BeV5Nb2SiB4 in P4/mcc, No. 124, (102) surface plane by r²SCAN -> surface energy 3.2 J/m²
Co2Rb6O7 in P21/c, No. 14, (001) surface plane by r²SCAN (remark: may be polar) -> surface energy 0.4 J/m²
GdFe3B2 in P6/mmm, (11-21) surface by r²SCAN (remark: perhaps lowered by a distortion) -> surface energy 2.0 J/m²
RbLuN4O12 in P-421c, No. 114, (001) surface plane by r²SCAN -> surface energy 0.1 J/m²
CoMn6Nb4Si in P-3m1, No. 164, (01-12) surface plane, spin polarisation off by PBEsol -> surface energy 3.1 J/m²
TaTiGaO6 in P-421m, No. 113, (110) surface plane by r²SCAN -> surface energy 0.9 J/m²
CuMn2 in Fmmm, No. 69, (001) surface plane by r²SCAN -> surface energy 1.9 J/m²
Ca4IrAlSi2 in I4/mcm, (110) surface by r²SCAN -> surface energy 0.9 J/m²
VPd6Se2S6 in R3, No. 146, (01-12) surface plane by r²SCAN -> surface energy 0.6 J/m²
Mo3VNa2K2O12 in Fmmm, No. 69, (311) surface plane by r²SCAN (remark: perhaps lowered by a distortion) -> surface energy 0.6 J/m²
beta-BBO (BBO), (11-20) surface plane by r²SCAN (remark: perhaps lowered by a distortion) -> surface energy 0.7 J/m²
Fe2MnB2 in Cmmm, No. 65, (010) surface plane by r²SCAN -> surface energy 2.3 J/m²
Sr2AuCdSnBi in P3m1, (01-12) surface by r2SCAN+rVV10 (remark: perhaps lowered by a distortion) -> surface energy 0.7 J/m²
NiFe2 in Pnma, No. 62, (013) surface plane by r²SCAN -> surface energy 2.3 J/m²
MoB2O6 in C2, No. 5, (20-1) surface plane by r²SCAN -> surface energy 0.1 J/m²
BeB2O4 in Pna21, No. 33, (010) surface plane by r²SCAN -> surface energy 1.3 J/m²